| compound | symmetry | method | bulk modulus [GPa] |
|---|---|---|---|
| NdCo2Ga3 | Cmcm | r2SCAN meta-GGA | 110 |
| Ag<sub>2</sub>MgGeO<sub>4</sub> | Pc | r2SCAN meta-GGA | 97 |
| Mg₂MnWO₆ | R3, No. 146 | r2SCAN meta-GGA | 146 |
| MnIr2 | C2/m | r2SCAN meta-GGA | 257 |